DFT results

Task: estimate the r2SCAN result for Hg substituting for Na in Na2ZnSn2S6 (Fdd2) (1 in 8).
Answer: substitution energy E_sub 3.13 eV

Q: What does PET-OMat-S (machine-learned potential) give for Cl incorporated on the Se sublattice (Cl_Se) (site 1 of 3) in monoclinic Hg₄CdSe₃Te₂ (C2, no. 5) (substituted fraction x = 1/9)?
A: The substitution energy E_sub is -0.68 eV.

Task: estimate the MACE-MPA-0 (machine-learned potential) result for As substituting for N (site 4 of 4) in YSc6N7 (Immm) (1 in 14).
Answer: substitution energy E_sub 3.70 eV

Task: estimate the LDA result for a Co substitutional (Co_Rh) in cubic rhodium (Fm-3m, no. 225) (substituted fraction x = 1/27) (remark: doubtful: it includes the strain energy of another functional's geometry).
Answer: substitution energy E_sub 0.36 eV

Task: estimate the r2SCAN result for N incorporated on the C sublattice (N_C) (site 3 of 3) in rhombohedral AlRuTi₅C₃ (R3m, no. 160) (substituted fraction x = 1/12).
Answer: substitution energy E_sub -2.07 eV

Task: estimate the LDA result for Cd substituting for Al (site 2 of 2) in Sc2GaAl2N5 (R3m) (1 in 8) (remark: doubtful: it includes the strain energy of another functional's geometry).
Answer: substitution energy E_sub 6.15 eV

Task: estimate the LDA result for Cd incorporated on the Au sublattice (Cd_Au) in tetragonal AuPd₂ (I4/mmm, no. 139) (substituted fraction x = 1/9) (remark: doubtful: it includes the strain energy of another functional's geometry).
Answer: substitution energy E_sub -1.12 eV

Q: What does HSE06 give for Hf substituting for La in Sr2La2O5 (Cmce) (1 in 8) (remark: doubtful: it includes the strain energy of another functional's geometry)?
A: The substitution energy E_sub is 1.59 eV.

Task: estimate the r2SCAN+rVV10 result for Mn incorporated on the Ti sublattice (Mn_Ti) in L12 Pd₃Ti (substituted fraction x = 1/8).
Answer: substitution energy E_sub 0.43 eV

Q: What does HSE06 give for Gd incorporated on the Y sublattice (Gd_Y) (next to 2 As and 4 Se) in cubic Y₄AsSe₃ (Pm-3m, no. 221) (substituted fraction x = 1/16)?
A: The substitution energy E_sub is 0.12 eV.

Task: estimate the PET-OMat-S (machine-learned potential) result for Pb incorporated on the Sn sublattice (Pb_Sn) in monoclinic SnIn₄ (C2/m, no. 12) (substituted fraction x = 1/6).
Answer: substitution energy E_sub 0.16 eV

Q: What does HSE06 give for Co substituting for Zn (6-fold site) in Ti3Zn3N (Fd-3m) (1 in 12)?
A: The substitution energy E_sub is 0.99 eV.

Q: What does PBEsol give for Sb incorporated on the Ge sublattice (Sb_Ge) in rhombohedral Cu₂YMg₂Ge₂ (R-3m, no. 166) (substituted fraction x = 1/8)?
A: The substitution energy E_sub is 0.50 eV.

Task: estimate the TM result for Nb incorporated on the Mo sublattice (Nb_Mo) in cubic Zn₄MoZr (F-43m, no. 216) (substituted fraction x = 1/4) (remark: doubtful: it includes the strain energy of another functional's geometry).
Answer: substitution energy E_sub -0.16 eV

Task: estimate the r2SCAN result for Nb incorporated on the Pd sublattice (Nb_Pd) in B2 CuPd (Pm-3m, no. 221) (substituted fraction x = 1/16).
Answer: substitution energy E_sub -0.06 eV

Q: What does r2SCAN give for As incorporated on the In sublattice (As_In) in CuAu-ordered copper indium sulfide (P-4m2, no. 115) (substituted fraction x = 1/8)?
A: The substitution energy E_sub is 2.55 eV.